Simulation summary

PdBaSiGe2 (I4mm, no. 107), In(Ge), site fraction 1/10 by r²SCAN -> density of states N(E) averaged over approximately E_F ± 0.4 eV 0.345 states/eV per atom
Sn4Ag3MgBa2 (P-4m2, no. 115) by r²SCAN+SOC -> density of states N(E) averaged over approximately E_F ± 0.4 eV 0.404 states/eV per atom
MoHfAs (P31m, no. 157) by WC -> density of states N(E) averaged over approximately E_F ± 0.4 eV 0.438 states/eV per atom
AgAuZr6 (Pm-3, no. 200) by BEEF-vdW -> density of states N(E) averaged over approximately E_F ± 0.4 eV 1.145 states/eV per atom
ZnNiRuHf (Pmmm, no. 47), Co(Ni), site fraction 1/8 by DFT-LDA -> density of states N(E) averaged over approximately E_F ± 0.4 eV 0.305 states/eV per atom
Pb4Th5 (P6_3/mcm, no. 193) by r²SCAN+SOC -> density of states N(E) averaged over approximately E_F ± 0.4 eV 0.759 states/eV per atom
Y2PTe (R-3m, no. 166) by GGA-PBEsol -> density of states N(E) averaged over approximately E_F ± 0.4 eV 0.349 states/eV per atom
Cu2CaSrP2 (P-3m1, no. 164) by r²SCAN (remark: doubtful: the average over energy may be far from the value at the Fermi level itself, and can even change the other way) -> density of states N(E) averaged over approximately E_F ± 0.4 eV 0.141 states/eV per atom